Calculated properties

* Mn7(PO4)6 in P-1: r²SCAN average volume per atom 11.5 Å³ per atom
* tetragonal magnesium hafnium nitride MgHf₄N₅ in I4/m: r²SCAN lowest plasma energy ħω_p over all polarisations 5.31 eV, ratio of the two largest principal plasma energies (smaller/larger) 0.68, fraction of incident solar radiation absorbed by a flat surface 30 %, visible light transmission (VLT) at 10 nm film thickness 61 %, plasmonic quality factor −ε1/ε2 at 633 nm 1.94, reflectance (633 nm) 80 %
* monoclinic zinc indium telluride Zn₃In₂Te₆ in C2, temperature: 300: HSE06 BTE-predicted c-direction phonon thermal conductivity κph at 300 K in HSE06 3.92 W m-1 K-1
* monoclinic Mo₂SbS₂ in P2₁/m: G₀W₀@r²SCAN τe at 2 eV (G₀W₀) 5.8 fs, G₀W₀ IMFP for 2 eV electrons 1.2 nm, G₀W₀ IMFP for 5 eV electrons 0.9 nm, τh at 2 eV (G₀W₀) 7.0 fs, hole λ_inel (2 eV, G₀W₀) 1.5 nm